Computed values

compound & space group & method & result \\
\hline
Li6Ni2MnSc2VMo4O16 & #16 & r2SCAN+U & density 5.20 g/cm³; energy above competing phases 88 meV/atom \\
Sn3SbAs & #166 & r2SCAN+rVV10 & density 6.89 g/cm³; energy above competing phases 38 meV/atom; cohesive energy 3.26 eV/atom; states at Fermi level 0.45 per eV per atom \\